According to DFT-r2SCAN, tetragonal Sc2MgIr2Sb2 (space group I-42d) has a crystal density of 9.27 g cm⁻³, an energy above the convex hull of competing phases of 49 meV atom⁻¹ and an atomization energy per atom of 5.00 eV per atom.
At the DFT-r2SCAN level, hexagonal LiRu7Rh4 (space group P-6m2) shows a crystal density of 11.48 g cm⁻³, an energy above the convex hull of competing phases of 38 meV atom⁻¹, an atomization energy per atom of 5.63 eV per atom and a N(EF) of 0.84 per eV per atom.